First-principles data

| compound | symmetry | case | functional | remark | result |
|---|---|---|---|---|---|
| Li$_{2}$MgGeSe$_{4}$ (010) surface | Pmn2$_{1}$ | against: water | band alignment (HSE06, as a correction to r2SCAN+rVV10) | - | HER driving force of conduction-band electrons at pH 7 from HSE06 0.63 eV; depth of the valence band edge below the water oxidation level at pH 7 with the HSE06 hybrid functional 0.99 eV; lower of the HER and OER driving forces at pH 7 for the most stable facet (HSE06) 0.63 eV |
| Cs$_{2}$PtTe$_{2}$S (001) surface | P-1 | against: water | band alignment (HSE06, as a correction to r2SCAN+rVV10) | - | HER driving force of conduction-band electrons at pH 7 from HSE06 2.26 eV; depth of the valence band edge below the water oxidation level at pH 7 with the HSE06 hybrid functional -1.77 eV; limiting driving force for water splitting at pH 7 (HSE06) -1.77 eV |
| W$_{3}$S$_{14}$ (0001) surface | P3 | against: water | band alignment (HSE06, as a correction to r2SCAN+rVV10) | - | HER driving force of conduction-band electrons at pH 7 from HSE06 0.57 eV; depth of the valence band edge below the water oxidation level at pH 7 with the HSE06 hybrid functional 0.78 eV; lower of the HER and OER driving forces at pH 7 for the most stable facet (HSE06) 0.57 eV |
| LiMg2AlTe4 | I-42m | (110) surface, against: water | band alignment (HSE06, as a correction to r2SCAN+rVV10) | about 0.4 eV more on a face of like energy | HER driving force of conduction-band electrons at pH 7 from HSE06 1.08 eV |
| LiCuSiS$_{3}$ (001) surface | P2$_{1}$ | - | band alignment (HSE06, as a correction to r2SCAN+rVV10) | - | HER driving force of conduction-band electrons at pH 7 from HSE06 1.32 eV; depth of the valence band edge below the water oxidation level at pH 7 with the HSE06 hybrid functional 0.55 eV; lower of the HER and OER driving forces at pH 7 for the most stable facet (HSE06) 0.55 eV |